DFT results

Within HSE06 on r2SCAN geometries, a Ga atom (bonded to 4 O; 2.27 Å from the defect) at interstitial H (charge +1; as a hydroxyl; nearest metals Ga at 2.3 Å, Ga at 2.4 Å, Zn at 2.6 Å, Zn at 2.6 Å and Ga at 2.9 Å) in amorphous InGaZnO4 (remark: such values missed their lab check; a learned potential made the glass) is found to have a quadrupole coupling C_Q of ⁷¹Ga of -11.4 MHz.